Computed values

1. α-cristobalite SiO2(101) surface with 4.9 single silanol groups per nm², Hf atom (in C16H41HfN4; bonded to 4 N, and to O of the surface) of reacted Hf(NEt2)4 (turned into C16H41HfN4 (with H from the slab, on O)), adsorption density 0.61 nm⁻²: PBEsol ΔSCF on r2SCAN+rVV10 geometries (remark: not checked against measurements; other products may be lower; less sure for a transition metal in a compound) core-level Hf 4f7/2 binding-energy shift (relative to Hf bonded to 4 N in gaseous Hf(NEt2)4) 0.37 eV
2. bare monoclinic-phase HfO2 (-111) substrate, surface Hf atom (bonded to 6 O, and to N of the adsorbate; 0.8 Å below the adsorbate-free surface's top heavy atom; one of 2 alike) beside intact adsorbed Hf(NEtMe)4, adsorption density 0.76 nm⁻²: HSE06 ΔSCF on r2SCAN+rVV10 geometries (remark: its lab check passed, but had no case like this; less sure for a transition metal in a compound) XPS chemical shift of Hf 4f7/2 from the substrate component -0.24 eV